| Formula | Symmetry | Case | Theory | Remark | Result |
|---|---|---|---|---|---|
| Ba2InNbO6 | P4/mmm | +3% (001) biaxial strain | PBEsol | - | min. optical phonon freq. at Γ (imag. as negative) -301.3 1/cm |
| ordered Sc0.5In0.5N | P4/mmm | - | PBE | - | min. optical phonon freq. at Γ (imag. as negative) 146.0 1/cm |
| SnSi3C4 | P-43m | +0.5% uniaxial strain along [111] | PBEsol | - | min. optical phonon freq. at Γ (imag. as negative) 217.2 1/cm |
| Mo6SbSe8 | R-3 | - | PET-OMAD-S (machine-learned potential) | - | min. optical phonon freq. at Γ (imag. as negative) 48.21 1/cm |
| GaAl2Sb3 | Imm2 | - | PET-OMat-S (machine-learned potential) | - | min. optical phonon freq. at Γ (imag. as negative) 62.13 1/cm |
| NbW2MoS8 | Pmm2 | - | GFN1-xTB (tight binding) | - | min. optical phonon freq. at Γ (imag. as negative) 20.35 1/cm |
| ordered AlP0.5Sb0.5 | P-4m2 | [100] axis strained uniaxially by -1.2% | PBE | - | min. optical phonon freq. at Γ (imag. as negative) 97.26 1/cm |
| A-type La2O3 | - | [1-100] axis strained uniaxially by +0.75% | PBEsol | - | min. optical phonon freq. at Γ (imag. as negative) 103.7 1/cm |
| HfSnO4 | P21/m | - | PBE | - | min. optical phonon freq. at Γ (imag. as negative) 66.61 1/cm; average electronic part of the relative permittivity 4.859; mean long-wavelength refractive index 2.204 |
| Ge2HfNbO6 | P4/mmm | - | MACE-MPA-0 (machine-learned potential) | - | min. optical phonon freq. at Γ (imag. as negative) -295.3 1/cm |
| SiGe | P-3m1 | +2.4% biaxial strain in the (0001) plane, other dimensions held | PBEsol | - | min. optical phonon freq. at Γ (imag. as negative) 54.35 1/cm |
| ordered Sn0.5Ge0.5O | P4/nmm | +3% (001) biaxial strain | LDA | - | min. optical phonon freq. at Γ (imag. as negative) -105.1 1/cm |
| rutile NiF2 | P42/mnm | +1% (001) biaxial strain | PBEsol | doubtful | min. optical phonon freq. at Γ (imag. as negative) 102.5 1/cm |
| ordered In0.75Ga0.25P | P-43m | [110] axis strained uniaxially by -1% | PBE | - | min. optical phonon freq. at Γ (imag. as negative) 64.88 1/cm |
| rutile SnO2 | P42/mnm | +1.5% [001] uniaxial strain, lateral dimensions fixed | CHGNet 0.3.0+D3(BJ) (machine-learned potential) | - | min. optical phonon freq. at Γ (imag. as negative) 93.82 1/cm |
| ordered ZnS0.5Se0.5 | P-4m2 | - | PET-MAD-S 1.6 (machine-learned potential) | - | min. optical phonon freq. at Γ (imag. as negative) 84.36 1/cm |